| Compound | Symmetry | Case | Functional | Remark | Result | experiment |
|---|---|---|---|---|---|---|
| LaNi$_{2}$In | P6$_{3}$/mmc | - | HSE06 hybrid DFT | - | density of states within about 0.2 eV of the Fermi level 0.523 states/eV per atom | - |
| Al$_{3}$PAs$_{2}$ | I-4m2 | neutral H in an interstitial position, 30-atom supercell, elemental reference states | DFT-LDA | doubtful: it includes the strain energy of another functional's geometry | formation energy 1.71 eV | - |
| MgNi$_{4}$P$_{2}$ | R-3m | (11-20) facet, 9.4 Å thick film | r2SCAN meta-GGA | - | density of states within about 0.2 eV of the Fermi level 0.625 states/eV per atom | - |
| SnSi$_{5}$N$_{8}$ | Pm | - | HSE06 hybrid DFT | - | volume 11.2 Å³/atom | - |
| Sb$_{13}$SeTe$_{21}$ | R3 | - | HSE06+D3(BJ) | - | largest spin moment on one atom 0.054 μB | - |
| Sc$_{3}$RhGa$_{2}$ | P4/mmm | neutral missing Ga atom, 24-atom supercell, elemental reference states | DFT (PBEsol) | - | formation energy 1.54 eV | - |
| Ta$_{4}$Pd | Fmmm | (010) facet, 6.7 Å thick film | PET-OMat-S (machine-learned potential) | - | surface energy 2.28 J/m2 | - |
| BaNiF$_{6}$ | R-3m | (11-20) facet, 7.3 Å thick film | HISS+SOC | - | electron affinity 6.43 eV | - |
| Ca$_{3}$ZrPd$_{4}$ | P4/mmm | (110) facet, 12.0 Å thick film | HSE06 hybrid DFT | - | work function 3.23 eV | - |
| YRuZn$_{2}$ | I4/mmm | neutral Y-on-Zn antisite, 32-site supercell | WC | - | density of states within about 0.4 eV of the Fermi level 0.412 states/eV per atom | - |
| double perovskite LiLa$_{2}$NbO$_{6}$ | - | - | HSE06 hybrid DFT | - | shortest distance between two atoms 1.972 Å | - |
| Y$_{2}$Hf$_{2}$N$_{3}$ | C2/m | (001) facet, 10.9 Å thick film | DFT-LDA | - | work function 3.20 eV | - |
| Sc5Ru4In | P4/mmm | (101) surface, 9.4 Å film | HSE06 hybrid DFT | - | calculated band gap 0.00 eV | - |
| Ti6PdSb | Pm-3 | - | HISS | - | volume 16.6 Å³/atom | - |
| ScPtNiGa | P6$_{3}$mc | (10-10) facet, 14.4 Å thick film | HSE06 hybrid DFT | - | work function 3.89 eV | - |
| YRhIn | P-62m | - | vdW-DF3-opt1 | - | density of states within about 0.2 eV of the Fermi level 0.673 states/eV per atom | - |
| Ta$_{4}$FeCu | P4/mcc | Cr-for-Fe substitution, substituted fraction x = 1/4 | MS-B86bl | doubtful: it includes the strain energy of another functional's geometry | substitution energy 0.91 eV | - |
| SrCo$_{2}$Ga$_{5}$ | Immm | - | DFT (PBEsol) | without LO-TO splitting | highest zone-center phonon frequency 335 cm-1 | - |
| orthorhombic MgSiN$_{2}$ | Pna2$_{1}$ | vanadium-for-Si substitution, substituted fraction x = 1/8 | DFT (PBEsol) | - | substitution energy 1.96 eV | - |
| Ba$_{2}$Sc$_{2}$Sb$_{2}$P | I4/mmm | neutral P-on-Sb antisite, 35-site supercell | r²SCAN+SOC | - | density of states within about 0.4 eV of the Fermi level 0.759 states/eV per atom | - |
| Ba$_{2}$La$_{2}$CoTe$_{2}$O$_{12}$ | R-3 | neutral F in an interstitial position, 38-site supercell | HSE06 hybrid DFT | - | calculated gap between filled and empty levels 1.014 eV; net spin moment of the cell 7 μB; largest spin moment on one atom 3.127 μB | - |
| InGaB$_{2}$N$_{4}$ | I-42m | neutral missing N atom, 32-site supercell | r2SCAN meta-GGA | doubtful: the result may have an error that comes from the set-up or the analysis | mean outward shift of the defect site's first shell of neighbours 0.306 Å | - |
| Ti$_{6}$Bi$_{2}$P | P-62m | (10-10) facet, 6.3 Å thick film | HSE06 hybrid DFT | - | density of states within about 0.2 eV of the Fermi level 0.696 states/eV per atom | - |
| laitakarite (Bi$_{4}$Se$_{3}$) | - | Au-for-Bi substitution (3-fold site), substituted fraction x = 1/16 | DFT-LDA | - | calculated gap between filled and empty levels 0.000 eV | - |
| Si5C | Cmc21 | N substituting for C, 1 in 6 | HSE06 hybrid DFT | - | density of states within about 0.4 eV of the Fermi level 0.070 states/eV per atom | - |
| Mo$_{12}$CoIr$_{3}$ | Fm-3 | - | DFT (PBEsol) | - | net magnetic moment 0.12 μB/atom | - |
| BaSbAsP | Cm | - | HSE06 hybrid DFT | - | mean distance from As to its 2 nearest neighbours 2.480 Å; mean distance from Sb to its 2 nearest neighbours 2.576 Å | - |
| α-SnO | - | nanosheet, number of layers: 3 | rev-vdW-DF2 | - | ionization energy 4.54 eV | SnO (P4/nmm): ionisation energy = 4.65 eV (film, p-type, measured in air, photoelectron spectroscopy in air) |
| Hf$_{2}$ZrSeTe$_{5}$ | P3m1 | Y-for-Hf substitution (next to 3 Se and 3 Te), 12.5% Y doping | HSE06+D3(BJ) | - | density of states within about 0.4 eV of the Fermi level 0.153 states/eV per atom | - |
| Ti$_{2}$Pd$_{2}$Ag | P4/mbm | (100) facet, 14.8 Å thick film | HSE06 hybrid DFT | - | calculated band gap 0.00 eV | - |
| SnGeSi$_{4}$N$_{8}$ | I-4 | neutral Si self-interstitial, 56-site supercell | WC | - | calculated widest gap near the Fermi level 1.021 eV; calculated gap between filled and empty levels 1.021 eV | - |
| LuPtAl | Pnma | (001) facet, 11.5 Å thick film | r²SCAN+SOC | doubtful: it includes the strain energy of another functional's geometry | surface energy 1.73 J/m2 | - |